Calculated properties

Calculations on the [1-10] symmetric tilt grain boundary with (118) boundary plane in C11b WSi2 with RPBE (remark: not checked against measurements) yield a work of separation of 2.70 J m⁻².
Calculations on the Σ35 (513)[11-2] symmetric tilt grain boundary in fluorite NiSi2 with GGA-PBEsol (remark: not checked against measurements; a lower structure may exist; the cut leaves faces that lie above the crystal's plain ones) yield a work of separation of 2.42 J m⁻².
Calculations on the symmetric Σ19 [-111] (532) tilt boundary of BCC niobium with r²SCAN (remark: not checked against measurements; may depend on the cell's size) yield a work of separation of 4.09 J m⁻².
With RPBE, we obtain for the [010] symmetric tilt grain boundary with (103) boundary plane in C11b MoSi2 (remark: not checked against measurements) a work of separation of 3.44 J m⁻².
Calculations on the Σ9 (5 5 11)/(1 1 13)[1-10] asymmetric tilt grain boundary in diamond-cubic Si with r²SCAN (remark: not checked against measurements; a lower structure may exist; may not be converged) yield a work of separation of 2.59 J m⁻².
With GGA-PBEsol, we obtain for the fcc Cu(001) junction with an Cl areal density of 7 × 10¹⁸ m⁻² between the two Cu leads (sequence from the lowest layer up, close-packed atomic rows parallel to each other) (remark: the same calculation in r2SCAN missed its lab check; an idealized interface) a W_sep,min of 0.43 J m⁻².
Calculations on CsCl-type RuSi(110) / 6.7 F atoms nm⁻² / CsCl-type RuSi(110) (sequence from the lowest layer up, close-packed atomic rows parallel to each other) with r²SCAN (remark: this method missed its lab check; an idealized interface; the parted faces rebuild; a lower structure may exist) yield a W_sep,min of 2.03 J m⁻².
Calculations on the Σ83 (119)/[1-10] symmetrical tilt grain boundary of face-centered cubic Ag with r²SCAN (remark: not checked against measurements; a lower structure may exist; the cut leaves faces that lie above the crystal's plain ones; may depend on the cell's size) yield a work of separation of 1.82 J m⁻².
Calculations on the (-101) twin boundary in monoclinic HfO2 with GGA-PBEsol (remark: not checked against measurements) yield a work of separation of 2.30 J m⁻².
Calculations on the bcc Mo(110) / 7.2 O atoms per nm² / hcp Ru(0001) junction (listed bottom to top, common cell with 14:15 surface unit cells, peak strain 1.4%, successive crystals' close-packed directions rotated 11°) with GGA-PBEsol (remark: the same calculation in r2SCAN missed its lab check; an idealized interface) yield a W_sep,min of 2.92 J m⁻².
With HSE, we obtain for the Σ29 (520)[001] symmetric tilt grain boundary in diamond-cubic Ge (remark: not checked against measurements; may depend on the cell's size) a work of separation of 1.91 J m⁻².
With RPBE, we obtain for the (31-44)-twin boundary in A3-structured Hf (remark: not checked against measurements; may depend on the cell's size) a work of separation of 2.65 J m⁻².
Calculations on the Σ13 (510)[001] symmetric tilt grain boundary in rock-salt TiN with RPBE (remark: not checked against measurements) yield a work of separation of 0.94 J m⁻².
Calculations on the Σ97 (978)[11-2] symmetric tilt grain boundary in bcc Ta with r²SCAN (remark: not checked against measurements; may depend on the cell's size) yield a work of separation of 4.47 J m⁻².
With RPBE, we obtain for the Σ73 (11 -3 4)[11-2] symmetric tilt grain boundary in bcc W (remark: not checked against measurements) a work of separation of 4.59 J m⁻².
With RPBE, we obtain for the asymmetric Σ3 [1-10] tilt boundary joining the (552) and (112) planes of two body-centred cubic iron grains (remark: not checked against measurements) a work of separation of 3.34 J m⁻².
With r²SCAN, we obtain for the (101)[010] symmetric tilt grain boundary in β-Sn (remark: not checked against measurements; r2SCAN puts another bulk phase lower; the cut leaves faces that lie above the crystal's plain ones) a work of separation of 0.89 J m⁻².
Calculations on the C54-TiSi2(001)/S (6.8 nm⁻²)/C54-TiSi2(001) junction (bottom-to-top sequence, in-plane close-packed directions aligned, indexed with a < b < c) with RPBE (remark: the same calculation in r2SCAN missed its lab check; an idealized interface; the parted faces rebuild; a lower structure may exist) yield a W_sep,min of 0.65 J m⁻².
With GGA-PBEsol, we obtain for the (-102)-oriented twin boundary within monoclinic ZrO2 (remark: not checked against measurements; the cut leaves faces that lie above the crystal's plain ones) a work of separation of 2.44 J m⁻².
With r²SCAN, we obtain for the Σ57 (227)[1-10] symmetric tilt grain boundary in CsCl-type RuAl (remark: not checked against measurements) a work of separation of 3.64 J m⁻².
With r²SCAN, we obtain for the Σ7 (321)[-111] symmetric tilt grain boundary in rock-salt TiC (remark: not checked against measurements) a work of separation of 3.96 J m⁻².
With r²SCAN, we obtain for the Σ19 (331)[1-10] symmetric tilt grain boundary in rock-salt HfN (remark: not checked against measurements) a work of separation of 3.19 J m⁻².
Calculations on the Σ5 (430)//(100) asymmetric [001] tilt boundary in fcc Ir with RPBE (remark: not checked against measurements) yield a work of separation of 3.74 J m⁻².
Calculations on the Σ17 (334)[1-10] symmetric tilt grain boundary in bcc Mo with r²SCAN (remark: not checked against measurements) yield a work of separation of 4.51 J m⁻².
With r²SCAN, we obtain for the Σ21 (541)[-111] symmetric tilt grain boundary in fcc Rh (remark: not checked against measurements; a lower structure may exist) a work of separation of 3.83 J m⁻².
With RPBE, we obtain for the (32-51) twin boundary of MoP in its WC-type structure (remark: not checked against measurements) a work of separation of 2.65 J m⁻².
With HSE, we obtain for the Σ3 (110) twist grain boundary in rock-salt MgO (remark: not checked against measurements; the cut leaves faces that lie above the crystal's plain ones) a work of separation of 2.50 J m⁻².
With RPBE, we obtain for the [001] symmetric tilt boundary Σ17(530) in Al (fcc) (remark: not checked against measurements) a work of separation of 1.41 J m⁻².
Calculations on (11-21)/(11-21) symmetric tilt interface with common [1-100] axis between two grains of hcp Zr with r²SCAN (remark: not checked against measurements; r2SCAN puts another bulk phase lower) yield a work of separation of 3.42 J m⁻².
With GGA-PBEsol, we obtain for the CsCl-type IrAl(110) / 7.9 F atoms per nm² / CsCl-type IrAl(110) junction (listed from the bottom up, close-packed rows parallel) (remark: the same calculation in r2SCAN missed its lab check; an idealized interface; the parted faces rebuild; a lower structure may exist) a W_sep,min of 2.62 J m⁻².
Calculations on the L12 Al3Sc(111) / 8.1 C atoms per nm² / L12 Al3Sc(111) junction (listed from the bottom up, close-packed rows parallel, the two leads aligned) with r²SCAN (remark: this method missed its lab check; an idealized interface; a lower structure may exist) yield a W_sep,min of 2.31 J m⁻².
With r²SCAN, we obtain for the Σ21 (4-21)[11-2] symmetric tilt grain boundary in CsCl-type NiAl (remark: not checked against measurements; the cut leaves faces that lie above the crystal's plain ones) a work of separation of 3.53 J m⁻².